Calculated properties

compound	system	functional	remark	result
ferroelectric Pca2_1 ZrO<sub>2</sub>(111) film sandwiched between Ru(0001) electrodes under short-circuit conditions	6 cation planes thick, hcp Ru strained to fit the film, abrupt single-domain model, polarization counted from cubic fluorite, with 1/2 O removed for each outermost cation at its top interface, polarized away from the top interface	r2SCAN+rVV10	not checked against measurements	P<sub>z</sub>(mid-film structure) − P<sub>z</sub>(cubic fluorite) at zero field 37.4 μC/cm²; dielectric displacement at the film centre 38.7 μC/cm²; through-thickness strain in the middle of the film relative to bulk strained to the same in-plane lattice -0.1 %; mean out-of-plane polar cation–anion displacement δ<sub>z</sub> in the bulk crystal 0.17 Å
(V_N + Cl) near the interface of GaN(0001) with overlying Al<sub>2</sub>SiO<sub>5</sub>	1.5 Å into the GaN from interface 1, the Ga face, (0001), of GaN against Al2SiO5	DFT (r2SCAN)	one site in one model; the defect moves or rebonds away from this site; includes a wider rearrangement of the stack; not checked against measurements	passivation reaction energy relative to Cl<sub>2</sub> molecules, with the Fermi level at GaN midgap (negative if exothermic) 0.06 eV; passivation energy using HCl, liberating 1/2 H<sub>2</sub>, negative when exothermic, with E<sub>F</sub> at gap centre of GaN 1.03 eV